Simulation summary

With HSE06 (relaxed in HSE06), we obtain for Cl on O's site in amorphous In-Zn oxide (In:Zn = 1:1) (mean over sites) (remark: a learned potential made the glass; not checked against measurements; the sites that gave a value needn't be typical; some of the neutral vacancies are shallow in r2SCAN, and may ionise in a larger cell) a Fermi level, counted upwards from the conduction band minimum, at which the ion takes two electrons and parts into a neutral O vacancy and a distant ion (charge +1) of 0.71 eV.